Calculated properties

the gas-phase dissociative ionization e⁻ + OPh → Ph⁺ + O + 2 e⁻, parent molecule: phenoxyl radical
functional: B2GP-PLYP-D3(BJ)//ωB97X-D3(BJ)
remark: not checked against measurements; spin-contaminated
Eth (thermochemical, 0 K): 13.37 eV

gas-phase dissociative ionization e⁻ + AuMe(N2) → Au(N2) + CH3⁺ + 2 e⁻
functional: CCSD(T)//ωB97X-D3(BJ)
remark: not checked against measurements; a ligand is only loosely held, with no true bond
Eth (thermochemical, 0 K): 13.01 eV

electron-impact fragmentation of SiH2FCl gas into the cation SiH2Cl⁺ and the atomic anion F⁻
functional: r2SCAN-D4//ωB97X-D3(BJ)
remark: not checked against measurements
Eth (thermochemical, 0 K): 11.17 eV

electron-attachment-induced NiPr2 loss from gas-phase SiH(NiPr2) giving SiH⁻
functional: ωB97M-V//ωB97X-D3(BJ)
remark: not checked against measurements
Eth (thermochemical, 0 K): 2.93 eV

gas-phase dissociative ionization e⁻ + Ti(NEtMe)4 → Ti(NEtMe)3⁺ (rearranged) + NEtMe + 2 e⁻
functional: ωB97M-V//ωB97X-D3(BJ)
remark: not checked against measurements
Eth (thermochemical, 0 K): 8.66 eV

the gas-phase dissociative electron attachment e⁻ + SiMeBr2 → SiMeBr⁻ + Br
functional: PBE0-D3(BJ)//ωB97X-D3(BJ)
remark: not checked against measurements
Eth (thermochemical, 0 K): 1.77 eV

the gas-phase dissociative electron attachment e⁻ + BH2I → BH2 + I⁻
functional: ωB97M-V//ωB97X-D3(BJ)
remark: not checked against measurements
Eth (thermochemical, 0 K): 0.75 eV

gas-phase dissociative ionization e⁻ + MoO2(NMe2)2 → MoO(NMe2)2⁺ + O + 2 e⁻
functional: PBE0-D3(BJ)//ωB97X-D3(BJ)
remark: not checked against measurements
Eth (thermochemical, 0 K): 12.73 eV

the gas-phase dissociative electron attachment e⁻ + AsHBr → AsBr + H⁻
functional: ωB97M-V//ωB97X-D3(BJ)
remark: not checked against measurements
Eth (thermochemical, 0 K): 1.99 eV

electron-impact dissociative attachment of CrO2Cl(NH2) gas forming CrO2(NH2) and Cl⁻
functional: CCSD(T)//ωB97X-D3(BJ)
remark: not checked against measurements; some of this molecule's thresholds have a large triples correction; spin-contaminated
Eth (thermochemical, 0 K): -0.12 eV

the gas-phase dissociative electron attachment e⁻ + GaMe2Cl → GaMeCl⁻ + CH3
functional: r2SCAN-D4//ωB97X-D3(BJ)
remark: not checked against measurements
Eth (thermochemical, 0 K): 1.19 eV

gas-phase dissociative electron attachment e⁻ + tBuNHNH2 → NHtBu⁻ + NH2, parent molecule: tert-butylhydrazine
functional: B2GP-PLYP-D3(BJ)//ωB97X-D3(BJ)
remark: not checked against measurements
Eth (thermochemical, 0 K): 1.88 eV

NH2⁻ formation from InF2(NH2) by gas-phase DEA with loss of neutral InF2
functional: ωB97M-V//ωB97X-D3(BJ)
remark: not checked against measurements
Eth (thermochemical, 0 K): 2.23 eV

gas-phase dipolar dissociation e⁻ + (SiF3)2O → SiF3O⁻ + SiF3⁺ + e⁻, parent molecule: hexafluorodisiloxane
functional: PBE0-D3(BJ)//ωB97X-D3(BJ)
remark: not checked against measurements
Eth (thermochemical, 0 K): 11.12 eV

the gas-phase dissociative ionization e⁻ + AsOF → AsF⁺ + O + 2 e⁻
functional: PBE0-D3(BJ)//ωB97X-D3(BJ)
remark: not checked against measurements
Eth (thermochemical, 0 K): 14.71 eV

gas-phase ion-pair formation e⁻ + Mo(NtBu)2(NMe2) → Mo(NtBu)(NMe2)⁻ + NtBu⁺ (rearranged) + e⁻
functional: PBE0-D3(BJ)//ωB97X-D3(BJ)
remark: not checked against measurements
Eth (thermochemical, 0 K): 9.98 eV

gas-phase ion-pair formation e⁻ + Pd(allyl)F → Pd(allyl)⁺ + F⁻ + e⁻
functional: ωB97M-V//ωB97X-D3(BJ)
remark: not checked against measurements
Eth (thermochemical, 0 K): 7.31 eV

the gas-phase dissociative ionization e⁻ + BiMe2 → BiMe + CH3⁺ + 2 e⁻
functional: r2SCAN-D4//ωB97X-D3(BJ)
remark: not checked against measurements
Eth (thermochemical, 0 K): 11.77 eV

gas-phase ion-pair formation e⁻ + SiH3(CH2Ph) → SiH3⁻ + CH2Ph⁺ + e⁻
functional: B2GP-PLYP-D3(BJ)//ωB97X-D3(BJ)
remark: not checked against measurements
Eth (thermochemical, 0 K): 9.05 eV

electron-impact dissociative attachment of PO2 gas forming PO and O⁻
functional: B2GP-PLYP-D3(BJ)//ωB97X-D3(BJ)
remark: not checked against measurements
Eth (thermochemical, 0 K): 3.73 eV

the gas-phase dissociative ionization e⁻ + Htriaz → (CH3)2CHNHNNC(CH3)2⁺ + H + 2 e⁻, parent molecule: 1,3-diisopropyltriazene
functional: r2SCAN-D4//ωB97X-D3(BJ)
Eth (thermochemical, 0 K): 9.13 eV

electron-impact fragmentation of TiOI gas into the cation TiO⁺ and the atomic anion I⁻
functional: ωB97M-V//ωB97X-D3(BJ)
remark: not checked against measurements
Eth (thermochemical, 0 K): 7.14 eV

the gas-phase dissociative ionization e⁻ + CF3CF2CHF2 → n-C3F7 + H⁺ + 2 e⁻, parent molecule: 1,1,1,2,2,3,3-heptafluoropropane
functional: PBE0-D3(BJ)//ωB97X-D3(BJ)
Eth (thermochemical, 0 K): 17.77 eV

the gas-phase dissociative ionization e⁻ + ZnH(OSiMe3) → ZnH⁺ + OSiMe3 + 2 e⁻
functional: ωB97M-V//ωB97X-D3(BJ)
remark: not checked against measurements
Eth (thermochemical, 0 K): 12.39 eV

gas-phase dissociative ionization e⁻ + ZnCl2(NCMe) → ZnCl2 + MeCN⁺ + 2 e⁻, NCMe: acetonitrile
functional: B2GP-PLYP-D3(BJ)//ωB97X-D3(BJ)
remark: not checked against measurements
Eth (thermochemical, 0 K): 12.72 eV

gas-phase dissociative ionization e⁻ + MgCp(NCO) → Mg(NCO) + Cp⁺ + 2 e⁻
functional: PBE0-D3(BJ)//ωB97X-D3(BJ)
remark: not checked against measurements
Eth (thermochemical, 0 K): 11.72 eV

gas-phase dissociative ionization e⁻ + Ge(SiMe3)Cl3 → Ge(SiMe3)Cl2⁺ + Cl + 2 e⁻
functional: ωB97M-V//ωB97X-D3(BJ)
remark: not checked against measurements
Eth (thermochemical, 0 K): 10.81 eV

gas-phase dissociative electron attachment e⁻ + Co(EtCp)H → Co(EtCp) + H⁻
functional: PBE0-D3(BJ)//ωB97X-D3(BJ)
remark: not checked against measurements
Eth (thermochemical, 0 K): 2.42 eV

gas-phase DI channel e⁻ + RuF3Cl → 2e⁻ + RuF3⁺ + Cl
functional: CCSD(T)//ωB97X-D3(BJ)
remark: not checked against measurements; some of this molecule's thresholds have a large triples correction; a ground state's spin is unsure
Eth (thermochemical, 0 K): 13.10 eV

gas-phase DI channel e⁻ + PtOF2 → 2e⁻ + PtF2⁺ + O
functional: ωB97M-V//ωB97X-D3(BJ)
remark: not checked against measurements
Eth (thermochemical, 0 K): 13.63 eV

electron-impact dissociative attachment of MoFCl3 gas forming MoFCl2 and Cl⁻
functional: r2SCAN-D4//ωB97X-D3(BJ)
remark: not checked against measurements
Eth (thermochemical, 0 K): 0.05 eV

the gas-phase dissociative ionization e⁻ + GaMe(nBu) → GaMe⁺ + nBu + 2 e⁻
functional: r2SCAN-D4//ωB97X-D3(BJ)
remark: not checked against measurements
Eth (thermochemical, 0 K): 8.98 eV